1. CHCHCHCHCHO* + O* → CHCHCCHCHO* + OH* step on the (0001) surface of Ru: optB88-vdW//rev-vdW-DF2 (remark: the same calculation in rev-vdW-DF2 missed its lab check) transition-state energy relative to the separately adsorbed reactants 1.51 eV
2. reaction Mo(CH2CHCH2)Cp(CO)2* + O* → Mo(CH2CHCH2)Cp(CO)* + CO2* on Mo(110): optB88-vdW//rev-vdW-DF2 (remark: the same calculation in rev-vdW-DF2 missed its lab check) transition-state energy relative to the separately adsorbed reactants 1.88 eV